Simulation summary

a collision-limit estimate on ωB97M(2)//PBE0-D3(BJ) predicts that the gas-phase reaction HfCl4(py) → HfCl4 + pyridine (py: pyridine) (remark: not checked against measurements) has a log10 of an upper bound on the high-pressure rate constant in s⁻¹ at 200 °C of 6.7, a log10 of an upper bound on the high-pressure rate constant in s⁻¹ at 300 °C of 8.7 and a log10 of an upper bound on the high-pressure rate constant in s⁻¹ at 400 °C of 10.0. PBE0-D3(BJ)//ωB97X-D3(BJ) gives the electron-induced dipolar dissociation of gaseous SiHFI into H⁻ and SiFI⁺ (remark: not checked against measurements) a thermochemical threshold at 0 K of 10.75 eV. r2SCAN on r2SCAN+rVV10 geometries gives a surface Co atom (bonded to 6 Si, and to Cl and Ta of the adsorbate; 0.5 Å below the adsorbate-free surface's top heavy atom) beside reacted TaCl5 (split into Cl3Ta (on Co and Si), Cl (on Si) and Cl (on Co and Si)) on clean Si-Co-Si trilayer-terminated CoSi2(111) (coverage 0.91 per nm²) (remark: other products may be lower) a Bader effective charge of cobalt in the ground state of -0.64 e and an atoms-in-molecules (AIM) charge on Co with the core vacancy present and its charge counted of -0.43 e. HSE06 predicts that a Mg dopant on a Si site adjacent to a Sn dopant on a Si site (Mg_Si–Sn_Si) in α-quartz silica [P3221] (net spin 1 μB at charge -1 and 0 μB at charge -2, in a metastable form at charge -2) has a mass-weighted displacement ΔQ between charge states -1 and -2 of 4.59 amu^½ Å and a largest atomic displacement between the -1 and -2 charge states of 0.43 Å. optB88-vdW//rev-vdW-DF2 gives the reaction Ir(acac)(CO)2(g) + 9/4 N2H4(g) → Ir(s) + 4 CO(g) + 2 H2(g) + 9/4 N2(g) + 3 CH4(g) (acac: acetylacetonate) (remark: this method missed its lab check, putting depositions too far uphill) a ΔE_elec of reaction of 0.46 eV, a Gibbs free energy of reaction at 200 °C and 1 bar partial pressure of each gas of -5.95 eV, a Gibbs free energy of reaction at 300 °C and 1 bar partial pressure of each gas of -7.06 eV and a Gibbs free energy of reaction at 400 °C and 1 bar partial pressure of each gas of -8.17 eV. scalar-relativistic MP2 predicts that a pair of neutral N and Cr atoms in vacuum (lowest electronic state found, relative to the separate atoms) (remark: not checked against measurements) has an interatomic potential energy U(r) at r = 0.1 Å of 12036.3 eV, an interatomic potential energy U(r) at r = 0.125 Å of 8406.1 eV, an interatomic potential energy U(r) at r = 0.15 Å of 6143.9 eV, an interatomic potential energy U(r) at r = 0.2 Å of 3540.8 eV, an interatomic potential energy U(r) at r = 0.25 Å of 2190.9 eV and an interatomic potential energy U(r) at r = 0.3 Å of 1441.2 eV. B2GP-PLYP-D3(BJ)//ωB97X-D3(BJ) gives H atom elimination from IrHF2 upon gas-phase electron capture to leave the IrF2⁻ anion (remark: not checked against measurements) a thermochemical threshold at 0 K of 0.00 eV. ωB97M-V//ωB97X-D3(BJ) gives the gas-phase ion-pair formation e⁻ + Mo(CO)5(CNMe) → Mo(CO)5⁺ + CNMe⁻ (as loosely held pieces) + e⁻ (CNMe: methyl isocyanide) (remark: not checked against measurements; far from the other functionals) a thermochemical threshold at 0 K of 9.85 eV. rev-vdW-DF2//r2SCAN+rVV10 predicts that CO2 on the 2×1 reconstructed Si(100) surface terminated by one H per dimer atom (coverage 0.85 per nm², reacted: 1 of its O on 1 Si, its C on 1 Si, inserted into a surface bond, and in the surface 1 Si-Si bond opened) (remark: not checked against measurements; other products may be lower) has an adsorption energy of the reacted state relative to the gas-phase molecule (negative if exothermic) of -0.29 eV. LAK on r2SCAN geometries gives an O atom (bonded to 3 In and 1 Zn; 2.58 Å from the defect) at an O vacancy holding one H (charge -1; as H on metal; the missing O was bonded to 2 In and 1 Zn; nearest metals In at 1.6 Å, In at 1.8 Å, Zn at 2.3 Å, In at 3.2 Å and In at 3.3 Å) in amorphous In-Zn-O with In:Zn = 1:1 (remark: such values missed their lab check; a learned potential made the glass; the structure isn't a minimum in HSE06; it may ionize in a larger cell; metals trap two of the electrons, and in HSE06 such forms are almost never as stable as charge +1) an oxygen-17 quadrupolar coupling C_Q of -1.24 MHz. transition-state theory on HSE06-D3(BJ)//r2SCAN+rVV10 predicts that the reaction O-H* + Mo(NtBu)2(NMe2)2 → O-Mo(NtBu)2(NMe2)* + HNMe2 (Mo(NtBu)2(NMe2)2 = bis(tert-butylimido)bis(dimethylamido)molybdenum) on β-Si3N4(0001) with surface group densities of 6.0 nm⁻² (OH) and 6.0 nm⁻² (NH) (1.50 nm² cell, gas at 10 Pa) (remark: r2SCAN+rVV10 missed its lab check on sticking probabilities; a lower path may exist; the saddle may be that of another motion; the slab has a lower form) has an Arrhenius activation energy at 250 °C, relative to the adsorbed state of 0.12 eV, a log10 of the rate constant from the adsorbed state in s⁻¹ at 250 °C of 10.6, a log10 of the rate constant of the reverse reaction in s⁻¹ at 250 °C of 9.3 and a log10 γ (γ = reaction probability per collision) at 250 °C of 0.0. rev-vdW-DF2 gives the Si-terminated (210) surface of HfSi (indexed with b < c < a) with a layer of adsorbed C atoms (1.07 nm² cell) (remark: not checked against measurements; the surface itself rearranges; lies above a mixture of thinner and denser layers in rev-vdW-DF2) an E_form per adsorbate (mean, 9.4 nm⁻², reference states CH4(g), H2(g)) of 2.17 eV. ωB97M-V//ωB97X-D3(BJ) predicts that the gas-phase dissociative ionization e⁻ + YO → Y + O⁺ + 2 e⁻ (remark: not checked against measurements; an atom's spin-orbit lowering may be too small) has a thermochemical threshold at 0 K of 20.70 eV. one-shot HSE06 on r2SCAN+rVV10 orbitals and geometries predicts that a free-standing (111) slab of polar orthorhombic (Pca21) Hf0.5Zr0.5O2 with 5 cation layers (polar axis c, Hf and Zr in alternate planes, with 5 H2O taken up on each face per 45 Å² cell) (remark: not checked against measurements; some molecules are loosely bound and turn easily; sensitive to the arrangement of H) has an ionisation energy change ΔIE from the bare film (bulk band-edge reference, two-face average) of -1.41 eV. DD-PBE0 gives the F-for-O substitution in amorphous In-Zn oxide with 1 In to every 2 Zn (at an O site originally bonded to Zn at 1.95 Å, Zn at 1.98 Å, In at 2.17 Å, In at 2.28 Å) (remark: a learned potential made the glass; not checked against measurements; one site in one model) an O-vacancy filling reaction energy vs. ½F2 (q_empty = 0, q_filled = +1, E_F at CBM, favorable below zero) of -4.53 eV and an O-vacancy filling reaction energy vs. ½F2 (q_empty = +2, q_filled = +1, E_F at CBM, favorable below zero) of -3.18 eV. PBE0-D3(BJ)/SMD//B3LYP-D4 gives the aqueous cleavage of the Si-O bond of Si(OSi(OH)3)F2-OSi(OH)3 (a cluster model of SiO2) by H3PO4 (3 further explicit waters, etchant at 1 mol/L, an alternative to the lowest path found, associative path) (remark: this method missed its lab check) a Gibbs free energy barrier at 25 °C (largest rise from the reactants or any preceding minimum) of 48.4 kJ mol⁻¹. r²SCAN predicts that Cu diffusion via vacancies in hexagonal zirconium [P63/mmc] (on Zr's site, paired with a vacancy of Zr) (remark: this method missed its lab check on differences between solutes) has an activation energy of diffusion with equilibrium vacancies of 3.07 eV and an extrinsic diffusion activation energy (fixed vacancy concentration) of 0.78 eV. r2SCAN+rVV10 gives a free-standing (101) film of 6 cation layers cut from polar orthorhombic (Pca21) HfO2 (polar axis c, with 3 H2O taken up on each face and 1 × (H⁺ taken off on the positive face and H⁺ added on the negative face) per 36 Å² cell) (remark: not checked against measurements) a mean cation–anion bond length in cation layer 1 (numbered from the positively polarized face) of 2.095 Å, a mean cation–anion bond length in cation layer 2 (numbered from the positively polarized face) of 2.159 Å, a mean cation–anion bond length in cation layer 3 (numbered from the positively polarized face) of 2.130 Å, a mean cation–anion bond length in cation layer 4 (numbered from the positively polarized face) of 2.133 Å, a mean cation–anion bond length in cation layer 5 (numbered from the positively polarized face) of 2.135 Å and a mean cation–anion bond length in cation layer 6 (numbered from the positively polarized face) of 2.131 Å. r2SCAN+rVV10//rev-vdW-DF2 gives the reaction RuCl4* + Al* → RuCl3* + AlCl* on Al-terminated RuAl(100) (remark: this method puts whole depositions too far uphill; a bond is so stretched that an adsorbate may be little more than its pieces) a reaction energy E_rxn, non-interacting separate adsorbates of 0.09 eV. r2SCAN-D4/SMD//B3LYP-D4 with 12 explicit outer waters gives [Ni(H2O)6]²⁺ + C6H15NO3 = [Ni(C6H15NO3)(H2O)2]²⁺ + 4 H2O (aqueous) (ligand, in any protonation state: triethanolamine) (remark: the same calculation in ωB97M-V/SMD missed its lab check; the method's mean absolute error on like measurements is 1.9 log units) a base-10 logarithm of the binding constant K at 25 °C of 10.2. HSE06 ΔSCF on r2SCAN geometries predicts that substitutional Sn (Sn_C) in cubic carbon [Fd-3m] (charge 0, atom: C with 3 C at 1.50 Å and 1 Sn at 1.88 Å, 1.9 Å from the defect) (remark: such values missed their lab check) has a change in carbon 1s binding energy from its perfect-crystal value of -1.54 eV. r2SCAN+rVV10 gives one Xe atom in non-crystalline SiCN hydrogenated to 21 at.% H (cell formula Si46N32C26H28) (at one cell's lowest site, centred 1.7 Å from the nearest atom of the undisturbed glass, closest contact Xe to H 2.56 Å, at rest) (remark: the glass is a bond-switching model; bonds of the glass change; counted from a lower form of the glass) a Xe Bader charge of 0.04 e, a max. atomic displ. (host atoms) of 3.26 Å and a glass deformation energy E_def of 0.04 eV. transition-state theory with Eckart tunneling on ωB97M-V//ωB97X-D3(BJ) predicts that the protolytic elimination of HBr from TiBr4 + HCl to form TiBr3Cl in the gas phase (remark: this method missed its lab check on rates) has a log10 of the bimolecular rate constant in cm³/(molecule·s) at 100 °C (high-pressure limit) of -21.1, a log10 of the bimolecular rate constant in cm³/(molecule·s) at 200 °C (high-pressure limit) of -19.2, a log10 of the bimolecular rate constant in cm³/(molecule·s) at 300 °C (high-pressure limit) of -17.9 and a log10 of the bimolecular rate constant in cm³/(molecule·s) at 400 °C (high-pressure limit) of -16.9. r²SCAN gives hexagonal ZrBeSi [P63/mmc] an a-axis length of 3.729 Å and a unit cell dimension c of 7.238 Å. Measurements on it find a = 3.71, c = 7.19 Å (filled NiAs type, X-ray diffraction). optB88-vdW//r2SCAN+rVV10 predicts that the reaction O-H* + MoOCl4 → O-MoOCl3* + HCl on hydroxylated m-ZrO2(-111) surface (4.5 bridging OH/nm²) (1.33 nm² cell) (remark: r2SCAN+rVV10 missed its lab check on barriers; a lower path may exist) has a saddle-point energy relative to the isolated reactants of -1.78 eV. harmonic transition-state theory on optB88-vdW//rev-vdW-DF2 gives the reaction RuCl2(CO)2* → RuCl2(CO)* + CO* on Ru(0001) (remark: the same calculation in rev-vdW-DF2 missed its lab check on barriers) a log10 of the forward rate constant in s⁻¹ at 200 °C of 8.2, a log10 of the forward rate constant in s⁻¹ at 300 °C of 9.1, a log10 of the forward rate constant in s⁻¹ at 400 °C of 9.8 and a log10 of the site-normalized backward rate constant in s⁻¹ at unit coverages, 300 °C of 11.4. ωB97X-D3(BJ) gives gaseous MoF3⁺ (triplet, cation of: molybdenum trifluoride) a net Hirshfeld charge on the Mo atom of 1.32 e, a minimum Hirshfeld charge on a single F atom of -0.12 e, a most positive F net atomic charge by Hirshfeld partitioning of -0.09 e, a spin population (Hirshfeld) of the molybdenum atom of 1.82, a lowest Hirshfeld spin population among the fluorine atoms of 0.00 and a highest F Hirshfeld spin population of 0.09. HSE06 predicts that B at an interstitial site (B_i) in cristobalite-like germanium diselenide [I-42d] (remark: a lower state may be missing; a charge may not be stable; the host's gap may be too narrow; this method missed its lab check) has an ε(-/0) − E_v of 1.38 eV and an E_c − ε(-/0) of 1.10 eV. PBE0-D3(BJ)//ωB97X-D3(BJ) predicts that the gas-phase dissociative ionization e⁻ + MoF5 → MoF4 + F⁺ + 2 e⁻ (remark: not checked against measurements) has a thermochemical threshold at 0 K of 21.35 eV. r2SCAN+rVV10 gives a Sb dopant on an As site (Sb_As) in monoclinic arsenic telluride (on the 4i site with 3 Te neighbours at a mean 2.67 Å) a minimum Sb–Te interatomic distance in charge state 0 of 2.81 Å and an antimony displacement from the lattice site in the 0 charge state of 0.20 Å. r2SCAN+rVV10//rev-vdW-DF2 gives TiNF2 adsorbed on TiN(100) exposing both N and Ti atoms (remark: the same calculation in rev-vdW-DF2 missed its lab check) an E_form using solid Ti and HF, NH3 and H2 gases as references of -4.87 eV. HSE06 on r2SCAN geometries gives a Ga atom (neighbours O at 1.87, 1.88, 1.96 and 2.12 Å; nearest metal Ga at 2.86 Å; 1.92 Å from the defect) with the most spin in its sphere at an O vacancy (charge +1; the missing O was bonded to 1 In and 2 Ga; nearest metals Ga at 1.9 Å, In at 2.6 Å, Ga at 2.8 Å, In at 3.2 Å and Ga at 3.5 Å) in a-InGaZnO (In:Ga:Zn = 2:3:1) (remark: a learned potential made the glass; it may ionize in a larger cell; this form is never the stable one in HSE06) an atomic s spin population ρ_s in the PAW sphere of 0.104 electrons, a p-orbital spin population in the atom's PAW sphere of 0.074 electrons and a d spin density integrated over the atom's PAW sphere of 0.005 electrons.